Calculated properties

compound  symmetry  case  theory  remark  result
monoclinic VMoSi3Ge  Cm, No. 8  ε_biax = +4.5% in the (100) plane  r2SCAN+SOC  -  density of states within about 0.2 eV of the Fermi energy 0.366 states/eV per atom; E(ε) − E(0) 63.48 meV atom⁻¹; mean in-plane stress (negative in compression) 15.42 GPa
cubic ScRu2Ga  Fm-3m, No. 225  -  HISS  -  density of states within about 0.2 eV of the Fermi energy 0.670 states/eV per atom; average electron speed at the Fermi level 5.542 10⁵ m/s
tetragonal CrZnAl2  I-4m2, No. 119  -  DFT (r2SCAN)  doubtful: a missing or small moment may come from starting with too little spin, or none  density of states within about 0.2 eV of the Fermi energy 0.203 states/eV per atom; average electron speed at the Fermi level 1.696 10⁵ m/s
hexagonal Ti3AgN  P63/mmc, No. 194  -  AM05  -  density of states within about 0.2 eV of the Fermi energy 0.870 states/eV per atom